First-principles data

CoScZrO₅ (space group P-1) by r2SCAN+U -> calculated density 5.35 g cm⁻³, energy above the convex hull of competing phases 29 meV/atom
TaCrMnC₂P (space group P6₃mc) by r²SCAN -> calculated density 8.54 g cm⁻³, E_coh 5.93 eV atom⁻¹, DOS at EF 0.187 per eV per atom
Al₂B₅ (space group P-3m1) by r²SCAN -> calculated density 2.92 g cm⁻³, energy above the convex hull of competing phases 28 meV/atom, E_coh 5.48 eV atom⁻¹, DOS at EF 0.13 per eV per atom
TiWO₅ (space group P4₂/mnm) by r2SCAN+rVV10 -> calculated density 6.53 g cm⁻³, energy above the convex hull of competing phases 104 meV/atom, E_coh 6.61 eV atom⁻¹